Crystal; Theory; Remark; Result
CO2* → CO* + O* on Ru(10-15); harmonic transition-state theory on optB88-vdW//rev-vdW-DF2; the same calculation in rev-vdW-DF2 missed its lab check on barriers; "log10(k1/s⁻¹), forward step, T = 200 °C 7.6; log10(k1/s⁻¹), forward step, T = 300 °C 8.6; log10(k1/s⁻¹), forward step, T = 400 °C 9.3; log10 of the backward rate constant in site⁻¹ s⁻¹ at 300 °C and unit coverages -0.3; log10 of the reactive sticking probability at 300 °C 0.0"
surface reaction between MoO2Br2* and AlH3* giving AlH3Br* and MoO2Br* on molybdenum (110); harmonic transition-state theory on r2SCAN+rVV10//rev-vdW-DF2; "the same calculation in rev-vdW-DF2 missed its lab check on barriers; the path may rise further; only an estimate, as no saddle converged"; "log10 of the forward rate coefficient in s⁻¹ per surface site at 200 °C, for unit coverages of the reactants 3.4; log10 of the forward rate coefficient in s⁻¹ per surface site at 300 °C, for unit coverages of the reactants 4.9; log10 of the forward rate coefficient in s⁻¹ per surface site at 400 °C, for unit coverages of the reactants 6.0"